| Crystal | Symmetry | System | Theory | Remark | Result |
|---|---|---|---|---|---|
| CrMoW2N4 | P-6m2 | (11-20)-oriented surface, 4.2 Å slab | WC | - | DOS near EF (about ±0.2 eV) 0.413 states/eV per atom |
| Cu5Rh | C2/m | (010)-oriented surface, 5.4 Å slab | GAM | - | DOS near EF (about ±0.2 eV) 0.550 states/eV per atom |
| Sn4Ir | - | (100) film, ~13 Å thick | DFT (PBEsol) | doubtful | DOS near EF (about ±0.2 eV) 0.552 states/eV per atom |
| CrRu5Si4 | P4/mmm | - | DFT (r2SCAN) | not the ground state | DOS near EF (about ±0.2 eV) 0.269 states/eV per atom; largest atomic spin magnetic moment 2.710 μ_B |
| In3Hf2Mg | P4/mmm | (110)-oriented surface, 8.8 Å slab | DFT (LDA) | - | DOS near EF (about ±0.2 eV) 0.727 states/eV per atom |
| GaMn2Ge | I4mm | - | SCAN+rVV10 | - | DOS near EF (about ±0.2 eV) 0.509 states/eV per atom; average Fermi velocity 5.336 10⁵ m/s; spin polarization near the Fermi level -11.28 %; largest atomic spin magnetic moment 3.543 μ_B |
| Sn3Ni2 | R-3c | (10-11)-oriented surface, 10.5 Å slab | EV93 | - | DOS near EF (about ±0.2 eV) 0.518 states/eV per atom |
| Zn2NiFe | P4/mmm | (110)-oriented surface, 5.5 Å slab | DFT (r2SCAN) | - | DOS near EF (about ±0.2 eV) 0.602 states/eV per atom; spin polarization near the Fermi level -33.95 %; largest atomic spin magnetic moment 2.941 μ_B |